Q: What does optPBE-vdW give for the manganese iron cobalt germanide Mn<sub>6</sub>Fe<sub>3</sub>Co<sub>2</sub>Ge (Cmmm, no. 65) (remark: doubtful: it includes the strain energy of another functional's geometry)?
A: The mixing energy relative to Mn<sub>6</sub>Co<sub>5</sub>Ge and Mn<sub>6</sub>Fe<sub>5</sub>Ge in the Cmmm structure is 7.509 meV atom⁻¹.

Q: What does r2SCAN give for Mn6Fe4CoGe (Amm2) (remark: doubtful: it includes the strain energy of another functional's geometry)?
A: The mixing energy relative to Mn<sub>6</sub>Co<sub>5</sub>Ge and Mn<sub>6</sub>Fe<sub>5</sub>Ge in the Cmmm structure is 5.893 meV atom⁻¹.